{"formula": "LaYPd2As2", "sg": "P-3m1", "case": "(10-10) surface, ending in PdAs over LaY", "xc": "DFT-r2SCAN", "tensile surface stress averaged over directions [N/m]": 1.1}
{"formula": "DyRu2SiC", "sg": "Cmcm", "case": "(100) slab, terminated by DyRu2SiC over DyRu2SiC", "xc": "DFT-r2SCAN", "tensile surface stress averaged over directions [N/m]": 1.3}
{"formula": "Ga4As3P", "sg": "P-43m", "case": "(100) slab, terminated by a half layer of As over 2 Ga", "xc": "DFT-r2SCAN", "tensile surface stress averaged over directions [N/m]": 0.9}
{"formula": "NaAlGe", "sg": "P4/nmm", "case": "(101) slab, terminated by Na over Al", "xc": "DFT-r2SCAN", "tensile surface stress averaged over directions [N/m]": 0.4}